Relaxed structures from a DFT study of interstitial H in amorphous In-W oxide (In:W = 5:1)

They can include metastable forms and reference structures, such as a clean host or a free molecule. Learned potentials proposed many of the starting structures, and made any amorphous part.

A periodic cell (HIn50O105W10, charge -1), relaxed in HSE06:
166
Lattice="13.2757 0 0 0 13.2757 0 0 0 13.2757" pbc="T T T"
In 1.291 0.121 0.064
In 7.382 0.99 0.093
In 9.945 11.605 0.084
O 3.309 10.452 0.573
H 7.996 2.697 0.85
In 5.245 4.084 0.752
O 5.798 7.869 0.752
In 0.312 3.066 0.931
O 9.42 5.615 0.915
O 1.029 9.059 1.081
O 3.953 5.753 1.242
O 11.923 6.372 1.244
O 13.113 0.996 1.281
O 10.108 1.242 1.254
O 11.643 9.405 1.477
O 3.9 2.554 1.639
O 5.279 12.004 1.61
O 1.163 11.734 1.695
W 4.686 7.201 1.921
W 2.199 10.294 2.011
O 9.663 11.569 2.032
O 7.209 0.666 2.148
W 10.619 5.36 2.199
O 6.443 4.189 2.395
In 12.897 8.051 2.437
O 3.385 8.319 2.485
O 1.564 3.488 2.572
O 12.081 4.136 2.567
In 7.789 2.631 2.775
O 9.601 3.896 2.84
O 2.016 0.87 3.014
In 0.119 13.268 3.04
W 3.037 2.357 3.24
O 0.865 6.618 3.204
In 10.797 10.28 3.207
O 3.334 11.052 3.211
In 8.592 12.864 3.262
O 5.51 6.66 3.387
O 10.492 6.513 3.511
O 1.325 9.418 3.562
In 5.035 12.263 3.7
In 0.528 4.713 3.901
O 12.52 11.564 3.895
O 4.398 1.12 3.96
In 10.863 2.707 4.022
O 7.019 11.647 3.967
O 3.83 3.873 4.08
O 9.072 1.431 4.171
O 9.351 8.93 4.214
O 12.07 1.07 4.279
In 5.744 4.645 4.271
O 11.914 8.763 4.309
In 2.214 7.575 4.415
O 9.766 11.647 4.68
O 6.773 2.897 4.772
O 1.969 2.587 4.981
In 8.053 10.293 5.08
O 12.524 3.717 5.188
In 0.209 10.121 5.199
O 6.397 8.827 5.303
W 10.308 7.691 5.382
In 11.456 12.604 5.489
O 1.612 5.622 5.619
O 9.814 3.547 5.676
O 9.002 6.632 5.691
O 3.812 8.014 5.682
O 5.048 12.399 5.825
In 5.191 1.403 5.857
In 0.209 1.969 5.993
O 5.635 5.953 6.005
O 11.691 6.559 5.986
O 1.018 8.363 6.044
In 8.307 2.338 6.12
O 0.211 13.215 6.114
In 2.688 3.999 6.391
W 5.617 7.711 6.395
O 4.761 3.385 6.551
O 1.948 10.908 6.58
O 12.22 10.897 6.712
O 7.01 0.939 6.777
In 11.211 4.476 6.766
O 10.188 8.759 6.848
O 10.451 0.272 7.053
In 0.339 6.7 7.105
O 7.836 10.67 7.09
In 3.433 12.253 7.215
In 2.61 8.999 7.316
O 3.797 1.01 7.394
O 7.231 4.289 7.448
O 11.922 2.41 7.479
O 7.146 7.577 7.547
In 6.723 12.328 7.507
O 1.435 2.744 7.607
O 4.727 8.362 7.921
In 0.397 12.172 7.855
W 5.502 4.254 8.009
O 3.714 5.038 8.015
O 12.714 5.105 8.076
In 11.573 9.757 8.35
O 1.963 7.301 8.43
O 9.986 5.035 8.474
In 8.282 9.174 8.487
O 4.995 11.664 8.519
W 10.862 1.125 8.58
O 9.327 2.114 8.628
In 8.058 5.946 8.658
O 12.475 7.914 8.694
O 2.118 12.72 8.919
O 12.627 0.442 9.041
In 2.6 1.553 9.05
In 13.223 3.348 9.086
O 5.768 5.746 9.132
O 2.858 9.84 9.172
O 5.503 3.025 9.28
O 12.988 10.943 9.404
In 11.23 6.401 9.532
In 3.85 6.708 9.476
O 9.31 7.506 9.47
O 9.878 10.172 9.521
O 7.182 12.827 9.55
In 4.885 9.836 9.695
O 10.322 13.055 9.806
O 11.483 2.59 9.975
O 6.963 9.706 10.038
O 1.605 3.033 10.22
In 9.697 3.61 10.167
In 0.915 7.571 10.286
In 5.244 12.906 10.314
O 7.872 4.625 10.398
O 3.968 1.166 10.565
O 12.964 5.894 10.611
In 1.963 11.011 10.585
In 8.667 11.927 10.598
O 4.808 8.056 10.794
In 12.248 12.411 10.773
O 2.473 6.266 10.916
In 6.006 3.841 11.175
O 4.077 11.311 11.211
In 9.762 8.803 11.306
O 10.356 5.342 11.382
O 0.977 9.273 11.408
In 2.044 4.422 11.704
O 0.851 12.301 11.706
O 11.562 7.969 11.907
O 9.251 2.527 11.975
In 6.433 8.514 11.966
O 4.026 3.902 12.122
O 8.239 7.648 12.137
O 8.79 10.463 12.077
O 11.691 0.605 12.193
O 11.552 11.035 12.227
In 8.457 5.631 12.338
O 5.942 12.895 12.39
O 8.949 13.21 12.44
In 12.111 5.799 12.499
In 3.809 1.763 12.575
O 5.899 2.317 12.686
O 6.5 5.14 12.703
W 10.598 1.78 12.942
O 1.779 2.132 12.932
In 12.762 9.474 12.869
O 5.835 10.261 12.886
O 0.587 4.793 13.084
W 4.791 11.65 13.237
O 3.387 13.054 13.221
O 11.598 3.237 13.25

A periodic cell (HIn50O105W10, charge -1), relaxed in r2SCAN:
166
Lattice="13.2757 0 0 0 13.2757 0 0 0 13.2757" pbc="T T T"
In 1.356 0.02 0.028
In 6.772 0.911 0.11
O 3.288 10.232 0.583
In 5.38 4.218 0.762
In 0.422 2.915 0.945
O 9.276 5.502 0.923
O 11.843 6.25 1.053
O 0.932 9.008 1.073
O 13.129 0.911 1.218
O 5.944 7.986 1.248
O 4.068 5.831 1.322
O 11.523 9.285 1.391
O 5.381 11.871 1.446
O 10.15 1.803 1.553
O 1.121 11.684 1.637
O 3.956 2.82 1.817
O 9.802 11.779 1.902
W 2.132 10.226 1.993
O 7.281 0.94 2.14
W 10.567 5.371 2.16
W 4.704 7.215 2.215
In 12.791 8.009 2.405
O 11.988 4.103 2.533
O 6.53 4.258 2.45
O 3.329 8.286 2.637
O 1.489 3.432 2.68
O 2.08 0.835 2.866
In 7.828 2.719 3.038
O 9.513 4.05 3.022
In 0.153 13.241 3.018
O 0.782 6.601 3.146
In 10.776 10.335 3.086
O 3.295 11.062 3.155
In 8.629 12.95 3.183
W 3.021 2.344 3.303
O 10.594 6.649 3.382
O 1.28 9.394 3.569
In 5.009 12.236 3.554
O 5.405 6.637 3.744
O 7.021 11.707 3.795
O 4.44 1.103 3.912
In 0.411 4.735 3.886
O 12.514 11.56 3.866
In 10.854 2.705 4.02
O 9.338 8.957 4.115
O 12.103 1.065 4.259
O 9.111 1.427 4.262
O 3.755 3.921 4.275
O 11.884 8.81 4.281
In 5.704 4.595 4.376
In 2.108 7.524 4.448
O 9.753 11.662 4.573
O 6.799 2.923 4.906
In 7.999 10.311 4.928
O 2.021 2.397 5.032
O 12.502 3.683 5.197
In 0.169 10.123 5.199
W 10.297 7.706 5.294
O 6.355 8.83 5.291
O 8.973 6.628 5.515
In 11.413 12.609 5.457
O 1.57 5.607 5.577
O 9.809 3.546 5.733
O 3.749 7.958 5.708
O 4.993 12.314 5.729
In 5.209 1.305 5.832
O 11.666 6.551 5.916
In 0.186 1.947 6.026
O 0.957 8.349 6.073
O 0.19 13.183 6.122
O 5.602 5.838 6.182
In 2.69 3.976 6.343
In 8.342 2.335 6.351
W 5.566 7.659 6.357
O 7.051 0.805 6.63
O 4.779 3.241 6.612
O 1.88 10.85 6.59
O 12.16 10.897 6.711
In 11.196 4.504 6.811
O 10.14 8.726 6.816
O 7.903 10.717 6.927
O 10.418 0.259 7.071
In 0.287 6.68 7.118
In 3.37 12.203 7.15
In 2.576 8.954 7.35
In 6.607 12.222 7.399
O 3.88 0.91 7.46
O 11.931 2.366 7.532
O 7.276 4.237 7.538
O 7.155 7.53 7.471
O 1.464 2.706 7.628
O 4.756 8.299 7.915
In 0.338 12.151 7.875
W 5.497 4.164 8.014
O 3.713 4.96 8.012
O 12.812 5.01 7.989
In 8.334 9.152 8.265
In 11.588 9.704 8.342
O 1.958 7.197 8.434
O 10.062 5.156 8.546
O 4.898 11.544 8.451
W 10.807 1.116 8.611
O 9.285 2.204 8.565
In 8.077 5.981 8.621
O 12.482 7.86 8.679
O 2.089 12.655 8.917
O 12.535 0.356 9.103
In 2.596 1.503 9.068
In 13.224 3.358 9.126
O 2.865 9.657 9.246
O 5.516 2.989 9.337
O 5.753 5.65 9.26
O 7.035 13.049 9.345
In 3.844 6.661 9.415
O 9.854 10.246 9.389
O 12.99 10.885 9.433
O 9.18 7.587 9.515
O 7.06 10.063 9.664
In 11.149 6.644 9.819
In 4.962 9.783 9.756
O 10.16 13.11 9.858
O 11.447 2.544 10.018
In 9.731 3.686 10.155
In 8.39 11.784 10.168
In 5.122 12.882 10.18
O 1.561 2.921 10.291
In 0.974 7.407 10.34
O 7.956 4.791 10.452
In 1.859 10.911 10.539
O 12.966 5.762 10.621
O 3.893 1.127 10.65
O 4.917 7.945 10.711
In 12.116 12.352 10.808
O 2.565 6.089 10.937
In 6.006 4.281 11.076
O 3.984 11.217 11.142
In 9.605 9.123 11.312
O 10.41 5.352 11.432
O 0.944 9.138 11.43
O 11.375 8.071 11.55
O 0.732 12.21 11.709
In 2.236 4.207 11.766
O 8.623 10.858 11.971
O 11.351 10.889 12.126
O 9.33 2.928 12.153
O 4.282 3.806 12.212
O 5.995 12.52 12.166
In 8.562 5.88 12.291
In 6.157 7.908 12.344
O 8.218 7.89 12.258
O 11.341 0.37 12.446
In 12.229 5.251 12.5
H 7.879 3.165 12.633
O 6.389 5.754 12.625
O 6.888 3.085 12.741
O 5.66 9.891 12.726
In 4.056 1.566 12.769
In 12.625 9.356 12.777
O 8.806 0.507 12.88
O 2 2.04 13.004
W 10.433 1.821 13.097
O 11.795 3.113 13.061
W 4.767 11.399 13.097
O 0.822 4.672 13.182
In 9.867 11.963 13.175
O 3.381 12.776 13.194

A periodic cell (HIn50O105W10, charge -1), relaxed in HSE06:
166
Lattice="13.2757 0 0 0 13.2757 0 0 0 13.2757" pbc="T T T"
In 1.398 13.258 0.036
In 6.79 0.917 0.099
O 3.292 10.222 0.602
In 5.358 4.19 0.741
In 0.488 2.874 0.912
O 9.268 5.52 0.948
O 11.834 6.216 1.059
O 0.934 9.023 1.085
O 13.178 0.887 1.204
O 5.893 7.958 1.235
O 4.037 5.809 1.272
O 11.537 9.272 1.413
O 10.175 1.781 1.544
O 5.381 11.835 1.465
O 1.162 11.679 1.659
O 3.926 2.808 1.845
O 9.773 11.761 1.893
W 2.145 10.211 2
O 7.318 0.954 2.115
W 10.56 5.383 2.176
W 4.654 7.181 2.18
O 6.496 4.222 2.423
In 12.82 8.035 2.429
O 11.96 4.134 2.594
O 3.291 8.246 2.625
O 1.473 3.423 2.678
O 2.057 0.84 2.917
In 7.83 2.729 3.017
O 9.506 4.042 3.016
In 0.134 13.245 3.015
In 10.77 10.34 3.083
O 0.761 6.602 3.185
O 3.311 11.014 3.172
In 8.628 12.954 3.173
W 3.008 2.337 3.319
O 10.573 6.657 3.385
O 1.275 9.387 3.584
In 4.996 12.207 3.578
O 5.362 6.592 3.684
O 7.018 11.725 3.804
O 4.419 1.089 3.93
In 0.409 4.722 3.894
O 12.512 11.563 3.869
In 10.855 2.724 4.038
O 9.342 8.982 4.113
O 12.088 1.068 4.253
O 9.103 1.437 4.254
O 3.754 3.897 4.288
In 5.69 4.582 4.348
O 11.876 8.815 4.289
In 2.093 7.52 4.477
O 9.755 11.684 4.563
O 6.808 2.943 4.881
In 7.998 10.318 4.907
O 1.997 2.428 5.032
O 12.505 3.685 5.218
In 0.166 10.12 5.206
W 10.302 7.719 5.294
O 6.346 8.797 5.287
O 8.972 6.666 5.494
In 11.413 12.61 5.46
O 1.56 5.602 5.593
O 3.745 7.955 5.717
O 4.988 12.308 5.739
In 5.179 1.3 5.842
O 9.826 3.527 5.769
O 11.643 6.556 5.94
In 0.183 1.947 6.022
O 5.602 5.859 6.139
O 0.95 8.345 6.092
O 0.163 13.192 6.135
In 8.34 2.306 6.274
In 2.684 3.98 6.349
W 5.559 7.655 6.364
O 7.025 0.826 6.636
O 4.784 3.241 6.621
O 1.887 10.846 6.594
O 12.169 10.896 6.713
In 11.204 4.505 6.841
O 10.127 8.739 6.8
O 7.858 10.712 6.897
O 10.431 0.27 7.081
In 0.269 6.685 7.148
In 3.373 12.184 7.165
O 3.854 0.896 7.437
In 2.567 8.954 7.358
In 6.597 12.232 7.387
O 11.94 2.364 7.532
O 7.258 4.277 7.546
O 7.134 7.523 7.486
O 1.479 2.684 7.619
O 4.742 8.289 7.919
In 0.328 12.168 7.881
W 5.498 4.168 8.013
O 3.726 4.977 7.988
O 12.825 5.002 8.021
In 8.32 9.156 8.226
In 11.591 9.724 8.351
O 1.942 7.217 8.459
O 4.91 11.544 8.455
W 10.806 1.128 8.615
O 9.311 2.208 8.599
O 10.071 5.184 8.566
In 8.081 5.986 8.637
O 12.451 7.875 8.674
O 2.085 12.656 8.899
O 12.546 0.388 9.116
In 2.613 1.479 9.064
In 13.244 3.304 9.092
O 2.872 9.676 9.24
O 5.521 2.996 9.323
O 5.731 5.634 9.281
O 9.834 10.246 9.345
O 7.046 13.012 9.339
In 3.841 6.661 9.403
O 12.977 10.914 9.431
O 9.162 7.604 9.503
In 4.973 9.771 9.747
O 7.075 10.041 9.663
O 10.184 13.113 9.841
In 11.143 6.689 9.859
O 11.463 2.571 10.008
In 8.435 11.781 10.125
In 9.759 3.716 10.165
In 5.154 12.839 10.203
O 1.591 2.929 10.262
In 1 7.43 10.371
O 7.967 4.801 10.457
In 1.879 10.908 10.543
O 3.929 1.093 10.62
O 12.945 5.875 10.695
O 4.899 7.945 10.707
In 12.168 12.398 10.82
O 2.573 6.091 10.924
In 6.022 4.274 11.068
O 4.015 11.192 11.145
In 9.479 9.085 11.249
O 0.913 9.161 11.44
O 10.41 5.379 11.455
O 11.295 8.176 11.526
In 2.262 4.21 11.73
O 0.804 12.266 11.661
O 8.69 10.879 11.93
O 9.35 2.95 12.159
O 4.289 3.795 12.187
O 8.159 7.855 12.242
O 11.456 11.019 12.214
O 6.016 12.489 12.194
In 8.551 5.862 12.32
In 6.111 7.875 12.345
O 11.36 0.44 12.418
In 12.236 5.22 12.521
H 7.887 3.156 12.599
O 6.378 5.729 12.625
In 4.083 1.535 12.728
O 6.901 3.075 12.708
O 5.654 9.867 12.749
In 12.576 9.372 12.776
O 8.827 0.519 12.875
O 2.039 1.988 12.989
W 10.443 1.841 13.099
O 11.807 3.125 13.103
O 0.842 4.619 13.139
W 4.792 11.382 13.117
In 9.883 11.983 13.173
O 3.414 12.744 13.191

A periodic cell (HIn50O105W10, charge -1), relaxed in r2SCAN:
166
Lattice="13.2757 0 0 0 13.2757 0 0 0 13.2757" pbc="T T T"
In 1.176 0.108 0.017
O 3.328 10.447 0.6
O 5.797 7.907 0.744
In 5.227 4.148 0.859
O 9.306 5.608 0.933
In 0.328 3.079 0.968
O 1.022 9.031 1.023
O 3.918 5.792 1.249
O 11.841 6.32 1.196
O 13.135 1.028 1.345
O 11.619 9.399 1.368
O 10.419 1.424 1.582
O 5.25 12.083 1.56
O 3.789 2.646 1.724
O 1.107 11.731 1.66
O 7.527 0.944 1.85
W 4.683 7.237 1.932
O 9.54 11.469 1.942
W 2.17 10.3 1.976
W 10.541 5.329 2.184
In 12.86 8.039 2.366
O 6.46 4.173 2.511
O 3.376 8.344 2.506
O 11.994 4.095 2.554
O 1.462 3.459 2.695
O 9.487 3.87 2.841
O 2.039 0.816 3.067
In 7.703 2.621 3.059
O 0.828 6.599 3.136
In 10.789 10.271 3.128
In 8.601 12.914 3.122
In 0.117 13.265 3.084
O 3.25 11.07 3.24
W 2.957 2.364 3.338
O 5.51 6.67 3.396
O 10.472 6.494 3.5
O 1.266 9.385 3.521
In 4.906 12.296 3.666
In 0.363 4.76 3.913
O 12.483 11.551 3.869
O 4.433 1.151 3.991
In 10.751 2.627 3.996
O 9.322 8.886 4.12
O 6.964 11.855 4.057
O 3.75 3.929 4.164
O 12.016 1.047 4.3
O 8.976 1.357 4.272
O 11.882 8.749 4.253
In 5.678 4.661 4.371
In 2.155 7.566 4.392
O 9.738 11.63 4.569
In 8.038 10.279 4.906
O 6.69 2.895 4.973
O 1.951 2.508 5.063
O 12.433 3.681 5.192
In 0.201 10.146 5.175
W 10.286 7.659 5.325
O 6.347 8.886 5.275
In 11.386 12.585 5.473
O 1.509 5.659 5.606
O 8.966 6.6 5.646
O 9.701 3.515 5.67
O 3.762 8.007 5.668
O 4.867 12.295 5.845
In 5.093 1.456 5.94
O 11.673 6.548 5.938
O 0.972 8.375 6.047
In 0.136 1.977 6.061
O 5.579 5.951 6.06
O 0.15 13.218 6.103
In 2.59 4.054 6.385
W 5.587 7.743 6.389
In 8.203 2.434 6.478
O 4.622 3.422 6.616
O 1.867 10.965 6.564
O 12.172 10.884 6.694
In 11.122 4.439 6.762
O 10.162 8.738 6.814
O 6.862 0.934 6.996
O 7.907 10.633 6.953
In 6.621 12.18 7.017
O 10.414 0.213 7.081
In 0.295 6.726 7.128
In 2.603 9.063 7.266
O 3.707 0.983 7.432
O 7.167 7.526 7.469
In 3.439 12.178 7.508
O 11.872 2.408 7.552
O 7.076 4.161 7.591
O 1.364 2.829 7.655
In 0.374 12.187 7.84
O 4.766 8.444 7.899
O 12.651 5.1 8.032
O 3.588 5.223 7.981
W 5.294 4.348 8.095
In 8.381 9.069 8.313
In 11.626 9.697 8.322
O 9.204 2.088 8.531
O 9.895 4.918 8.473
O 1.949 7.489 8.511
W 10.795 1.077 8.618
In 8.009 5.885 8.657
O 12.424 7.808 8.738
O 5.327 12.016 8.678
O 3.099 10.302 8.878
O 2.022 12.81 9.042
O 12.572 0.405 9.059
In 2.589 1.624 9.063
O 5.712 5.858 9.133
In 13.113 3.4 9.19
O 5.027 3.141 9.37
O 9.9 10.118 9.439
O 13.035 10.903 9.393
In 3.836 6.88 9.531
O 9.3 7.451 9.455
In 11.146 6.253 9.563
In 4.993 10.136 9.786
O 7.067 9.75 9.874
O 10.247 13.053 9.85
O 11.31 2.527 10.035
In 6.171 0.197 10.133
O 1.532 2.953 10.28
In 9.434 3.385 10.306
In 0.773 7.403 10.336
In 8.409 11.635 10.26
O 7.795 4.658 10.414
In 1.916 10.965 10.536
O 4.062 0.91 10.625
O 12.94 5.575 10.567
H 3.74 0.004 10.831
O 4.8 8.279 10.783
In 12.171 12.376 10.783
O 7.175 1.847 10.862
O 2.455 6.222 10.908
In 6.063 3.593 11.276
In 9.852 8.8 11.267
O 1.055 9.18 11.318
O 3.927 11.34 11.294
O 10.297 5.244 11.378
In 2.078 4.358 11.729
O 11.682 7.847 11.76
O 0.73 12.09 11.804
In 6.489 8.55 11.966
O 8.691 10.428 11.984
O 11.425 10.822 12.044
O 4.037 3.788 12.14
O 8.289 7.668 12.134
O 11.819 0.55 12.333
In 8.414 5.632 12.32
O 5.934 12.952 12.321
O 9.233 2.66 12.431
In 12.081 5.535 12.501
O 9.292 0.138 12.723
O 6.477 5.081 12.724
In 3.826 1.757 12.843
In 12.82 9.441 12.775
O 5.851 10.317 12.802
O 1.756 2.122 12.937
In 7.478 1.111 12.997
W 10.676 1.704 13.148
W 4.783 11.713 13.132
O 5.837 2.347 13.189
O 11.693 3.253 13.168
O 0.681 4.836 13.162
O 3.303 13.056 13.224
In 9.89 11.506 13.253

A periodic cell (HIn50O105W10, charge -1), relaxed in HSE06:
166
Lattice="13.2757 0 0 0 13.2757 0 0 0 13.2757" pbc="T T T"
In 1.243 0.048 0.042
O 3.318 10.394 0.617
In 0.403 3.006 0.93
In 5.229 4.107 0.872
O 5.747 7.842 0.863
O 9.295 5.603 0.956
O 0.975 9.046 1.028
O 11.839 6.274 1.134
O 13.181 0.98 1.324
O 3.89 5.721 1.291
O 11.581 9.329 1.396
O 10.434 1.483 1.536
O 5.256 11.997 1.566
O 3.766 2.606 1.746
O 1.131 11.717 1.665
O 7.559 0.973 1.857
O 9.584 11.529 1.922
W 4.607 7.159 2.01
W 2.15 10.272 1.977
W 10.554 5.348 2.184
In 12.856 8.038 2.389
O 6.443 4.166 2.527
O 3.306 8.268 2.529
O 11.975 4.125 2.594
O 1.456 3.435 2.686
O 9.495 3.912 2.881
O 2.01 0.807 3.122
In 7.736 2.651 3.051
In 10.777 10.285 3.113
In 8.611 12.936 3.124
In 0.089 13.27 3.086
O 0.787 6.597 3.178
O 3.25 11.019 3.232
W 2.95 2.337 3.352
O 10.517 6.548 3.457
O 5.419 6.621 3.473
O 1.247 9.378 3.534
In 4.897 12.252 3.674
In 0.374 4.731 3.912
O 12.478 11.554 3.871
O 4.406 1.111 4.011
In 10.761 2.675 4.043
O 6.962 11.84 3.974
O 9.328 8.926 4.103
O 3.757 3.878 4.166
O 12 1.06 4.295
O 8.993 1.391 4.266
O 11.872 8.769 4.27
In 5.667 4.614 4.398
In 2.109 7.555 4.44
O 9.734 11.66 4.551
In 8.013 10.293 4.852
O 6.705 2.881 4.964
O 1.923 2.543 5.054
O 12.437 3.696 5.213
In 0.183 10.144 5.184
W 10.299 7.686 5.307
O 6.327 8.858 5.267
In 11.377 12.586 5.474
O 1.508 5.649 5.62
O 8.969 6.643 5.553
O 9.727 3.53 5.732
O 3.744 7.997 5.677
O 4.898 12.265 5.848
In 5.111 1.441 5.934
In 0.127 1.97 6.04
O 11.648 6.553 5.96
O 5.569 5.933 6.065
O 0.96 8.381 6.07
O 0.125 13.218 6.102
In 8.221 2.42 6.45
In 2.585 4.044 6.401
W 5.579 7.72 6.377
O 4.632 3.412 6.615
O 1.878 10.959 6.576
O 12.174 10.885 6.702
In 11.147 4.465 6.817
O 10.147 8.738 6.795
O 6.893 0.92 6.944
O 7.892 10.651 6.877
O 10.425 0.229 7.089
In 0.273 6.731 7.14
In 6.617 12.18 7.07
In 2.607 9.066 7.27
O 3.745 0.972 7.43
O 7.159 7.512 7.443
O 11.882 2.414 7.532
In 3.449 12.172 7.489
O 1.387 2.771 7.635
O 7.095 4.171 7.587
In 0.372 12.196 7.833
O 4.762 8.404 7.885
O 3.602 5.188 7.981
W 5.322 4.331 8.082
O 12.712 5.086 8.066
In 8.367 9.093 8.227
In 11.626 9.728 8.354
O 9.242 2.125 8.548
O 9.942 5.015 8.529
O 1.951 7.49 8.505
W 10.801 1.095 8.614
In 8.001 5.903 8.68
O 12.427 7.841 8.717
O 5.297 12.022 8.684
O 3.114 10.267 8.904
O 12.589 0.448 9.044
O 2.038 12.805 8.985
In 2.604 1.589 9.051
In 13.152 3.338 9.128
O 5.713 5.842 9.113
O 5.079 3.142 9.36
O 9.865 10.148 9.375
O 13.028 10.943 9.397
In 3.837 6.855 9.464
O 9.231 7.492 9.452
In 11.136 6.4 9.673
O 7.086 9.849 9.734
In 5.023 10.13 9.803
O 10.277 13.082 9.834
O 11.357 2.564 10.009
In 6.161 0.159 10.167
O 1.574 2.975 10.238
In 8.41 11.655 10.182
In 9.532 3.496 10.267
In 0.829 7.434 10.336
O 7.814 4.657 10.425
In 1.925 10.938 10.536
O 4.058 0.873 10.639
O 12.921 5.734 10.643
O 4.786 8.246 10.741
In 12.237 12.457 10.789
H 3.723 13.252 10.84
O 7.111 1.803 10.93
O 2.494 6.223 10.884
In 9.622 8.816 11.21
In 6.091 3.578 11.286
O 0.991 9.196 11.345
O 3.938 11.291 11.314
O 10.305 5.287 11.412
O 11.478 8.024 11.627
In 2.143 4.359 11.684
O 0.85 12.254 11.673
O 8.754 10.549 11.938
O 4.067 3.754 12.138
O 8.13 7.645 12.119
In 6.259 8.342 12.13
O 11.583 11.047 12.205
O 11.807 0.655 12.29
In 8.416 5.62 12.349
O 9.27 2.742 12.37
O 5.961 12.872 12.354
In 12.12 5.365 12.525
O 9.292 0.22 12.722
O 6.472 5.062 12.736
In 3.847 1.718 12.834
In 12.691 9.396 12.766
O 5.83 10.23 12.807
O 1.801 2.045 12.917
In 7.448 1.082 13.015
W 10.655 1.757 13.11
O 0.757 4.752 13.129
W 4.798 11.651 13.148
O 5.823 2.314 13.235
O 11.74 3.279 13.185
In 9.92 11.602 13.235
O 3.36 13.01 13.251

A periodic cell (In50O105W10), relaxed in r2SCAN:
165
Lattice="13.2757 0 0 0 13.2757 0 0 0 13.2757" pbc="T T T"
O 11.687 3.286 0.114
In 9.8 11.128 0.113
O 3.34 10.429 0.65
In 5.23 4.067 0.868
O 9.371 5.641 0.936
O 5.957 7.907 0.903
In 0.411 3.15 0.994
O 0.999 9.1 1.032
O 12.972 1.078 1.215
O 11.881 6.39 1.248
O 4.018 5.805 1.293
O 11.588 9.529 1.329
O 10.286 0.951 1.43
O 5.226 12.192 1.535
O 1.111 11.797 1.648
O 7.552 0.941 1.748
O 3.797 2.613 1.739
W 4.762 7.229 2.022
W 2.169 10.368 2.002
O 9.309 11.258 2.019
W 10.597 5.34 2.199
In 12.876 8.1 2.343
O 6.466 4.168 2.524
O 12.056 4.168 2.626
O 3.442 8.34 2.555
O 1.495 3.533 2.726
O 9.566 3.791 2.723
In 0.046 0.038 2.984
O 1.943 0.899 3.027
In 7.721 2.614 2.994
In 8.624 12.941 3.05
O 0.846 6.666 3.182
In 10.797 10.288 3.168
O 3.244 11.145 3.26
W 2.966 2.38 3.352
O 10.434 6.457 3.544
O 5.526 6.648 3.511
O 1.307 9.424 3.522
In 4.927 12.328 3.667
O 12.502 11.579 3.844
O 4.375 1.135 4.046
In 0.406 4.822 3.964
O 6.965 11.919 4.03
In 10.758 2.671 4.054
O 8.997 1.382 4.202
O 3.772 3.931 4.158
O 11.914 8.762 4.222
O 9.343 8.891 4.17
O 12.027 1.087 4.267
In 5.703 4.632 4.414
In 2.217 7.61 4.401
O 9.764 11.68 4.537
In 8.038 10.337 4.843
O 6.706 2.853 4.95
O 1.981 2.531 5.104
O 12.461 3.712 5.223
In 0.238 10.174 5.169
W 10.309 7.672 5.349
O 6.403 8.911 5.289
In 11.411 12.607 5.446
O 9.697 3.559 5.669
O 1.572 5.67 5.653
O 9.011 6.612 5.74
O 3.827 8.044 5.693
O 11.725 6.581 5.945
O 4.91 12.317 5.916
In 5.098 1.446 5.985
In 0.161 1.995 6.049
O 5.654 5.972 6.117
O 1.036 8.416 6.053
O 0.132 13.245 6.109
In 2.628 4.049 6.449
W 5.653 7.768 6.414
In 8.192 2.478 6.48
O 4.683 3.45 6.604
O 1.894 11.001 6.58
In 11.135 4.48 6.747
O 12.192 10.894 6.674
O 10.226 8.779 6.823
O 7.997 10.715 6.885
O 10.383 0.253 7.007
O 6.888 0.962 7.031
In 0.373 6.756 7.131
In 6.675 12.208 7.087
In 2.684 9.117 7.276
O 11.862 2.396 7.53
O 7.229 7.628 7.531
O 3.77 1.024 7.565
O 7.154 4.222 7.555
In 3.463 12.225 7.551
O 1.36 2.819 7.691
In 0.384 12.177 7.814
O 4.822 8.452 7.928
O 12.671 5.124 8.03
O 3.658 5.223 8.043
W 5.371 4.389 8.083
In 8.469 9.192 8.284
In 11.689 9.676 8.302
O 9.222 2.092 8.527
O 9.935 4.903 8.494
O 2.06 7.539 8.515
W 10.788 1.067 8.553
In 8.052 5.928 8.722
O 12.517 7.817 8.73
O 5.411 12.201 8.795
O 3.263 10.396 8.855
O 12.503 0.34 9.048
O 5.821 5.888 9.136
O 1.981 12.813 9.059
In 2.507 1.645 9.157
In 13.112 3.427 9.188
O 5.199 3.16 9.347
O 9.423 7.46 9.362
O 13.068 10.887 9.376
In 11.259 6.225 9.502
O 10.018 10.061 9.519
In 4.016 7 9.568
O 7.258 10.373 9.648
O 10.144 12.983 9.746
In 5.13 10.271 9.897
O 11.364 2.495 10.015
In 5.603 0.527 10.101
O 1.482 3.073 10.329
In 9.55 3.403 10.254
In 0.894 7.47 10.317
O 7.859 4.55 10.433
In 1.953 11.045 10.519
O 13.046 5.667 10.568
In 8.739 11.54 10.585
O 3.817 1.236 10.708
O 5.207 8.363 10.732
In 12.111 12.296 10.732
O 7.145 1.672 10.794
O 2.615 6.364 10.942
In 9.903 8.547 11.237
In 6.103 3.509 11.306
O 1.107 9.245 11.298
O 10.402 5.218 11.393
O 3.89 11.21 11.368
In 2.14 4.49 11.703
O 11.782 7.855 11.847
O 8.238 7.406 11.867
O 0.624 11.985 11.868
O 11.304 10.798 12.001
O 8.626 9.954 12.11
O 5.819 12.909 12.146
O 11.711 0.541 12.168
O 4.052 3.853 12.213
In 6.671 8.603 12.248
O 8.841 12.698 12.339
O 9.337 2.309 12.386
In 8.47 5.469 12.354
In 12.165 5.721 12.504
In 12.877 9.585 12.74
In 3.772 1.753 12.768
O 6.558 4.935 12.779
In 7.464 0.917 12.892
O 5.871 10.358 12.897
O 1.719 2.11 12.977
O 5.832 2.247 13.131
O 0.708 4.888 13.143
W 4.736 11.742 13.126
In 1.146 0.112 13.249
W 10.845 1.688 13.215
O 3.249 13.03 13.227
